{"formula": "La4PTe3", "sg": "Cmmm, #65", "xc": "PET-MAD-S 1.6 (machine-learned potential)", "bulk elastic modulus [GPa]": 57}
{"formula": "AgLi2Sr", "sg": "Cmcm, #63", "xc": "PBEsol", "bulk elastic modulus [GPa]": 22}
{"formula": "NiAs-type ZrTe", "sg": "P63/mmc", "xc": "PET-OMAD-S (machine-learned potential)", "bulk elastic modulus [GPa]": 97}
{"formula": "FeRe5", "sg": "Cmmm, #65", "case": "on the lattice of Mn5Fe", "xc": "PET-OMat-S (machine-learned potential)", "bulk elastic modulus [GPa]": 952}
{"formula": "CrCu4Te3Se", "sg": "Cm, #8", "xc": "MACE-MPA-0 (machine-learned potential)", "bulk elastic modulus [GPa]": 49}
{"formula": "AlWTi2", "sg": "P4/mmm, #123", "xc": "r2SCAN", "bulk elastic modulus [GPa]": 153}
{"formula": "SeO2", "sg": "P42/mbc", "xc": "rev-vdW-DF2", "bulk elastic modulus [GPa]": 28}
{"formula": "MgAgSr2", "sg": "P21/m, #11", "xc": "PET-OMat-S (machine-learned potential)", "bulk elastic modulus [GPa]": 21}
{"formula": "MoIr8", "sg": "I4/mmm", "xc": "PBEsol", "bulk elastic modulus [GPa]": 376}
{"formula": "Co4PdPt3", "sg": "P-6m2", "xc": "MACE-MPA-0 (machine-learned potential)", "bulk elastic modulus [GPa]": 211}
{"formula": "SrZnSi", "sg": "P-6m2", "xc": "PBEsol", "bulk elastic modulus [GPa]": 55}
{"formula": "GaBSb2", "sg": "R3m, #160", "xc": "PBEsol", "bulk elastic modulus [GPa]": 68}
{"formula": "PtTiGeSi", "sg": "P4mm", "xc": "HSE06", "bulk elastic modulus [GPa]": 156}
{"formula": "TaC", "sg": "P63/mmc", "case": "started as NiAs type", "xc": "PET-MAD-S 1.6 (machine-learned potential)", "bulk elastic modulus [GPa]": 244, "measured": "TaC (Fm-3m): bulk modulus = 330 GPa (298 K, isothermal)"}
{"formula": "Be2Hg2MgTe5", "sg": "R3m, #160", "xc": "PET-OMAD-S (machine-learned potential)", "bulk elastic modulus [GPa]": 44}
{"formula": "MgSiB4", "sg": "Cmmm, #65", "xc": "MACE-MPA-0 (machine-learned potential)", "bulk elastic modulus [GPa]": 166}
{"formula": "RhHf", "sg": "Pmma, #51", "xc": "PET-OMAD-S (machine-learned potential)", "remark": "doubtful: it relaxed to a cell whose proportions differ from the given one's by over 8%", "bulk elastic modulus [GPa]": 180}
{"formula": "Pb2BO3Br", "sg": "P321, #150", "xc": "r2SCAN", "bulk elastic modulus [GPa]": 33}
{"formula": "MoRu2VN4", "sg": "P3m1, #156", "xc": "MACE-MPA-0 (machine-learned potential)", "bulk elastic modulus [GPa]": 289}
{"formula": "SnGeSi10", "sg": "P3m1, #156", "xc": "PBEsol", "bulk elastic modulus [GPa]": 84}
{"formula": "LiNi8", "sg": "I4/mmm, #139", "xc": "MACE-MPA-0 (machine-learned potential)", "bulk elastic modulus [GPa]": 165}
{"formula": "AuHgTa6", "sg": "P4/mmm, #123", "xc": "PET-OMAD-S (machine-learned potential)", "bulk elastic modulus [GPa]": 187}
{"formula": "Cu5Ni2Co", "sg": "C2/m, #12", "xc": "MACE-MPA-0 (machine-learned potential)", "bulk elastic modulus [GPa]": 149}
{"formula": "MgAg2SnSe4", "sg": "I-42m", "xc": "PET-OMAD-S (machine-learned potential)", "bulk elastic modulus [GPa]": 50}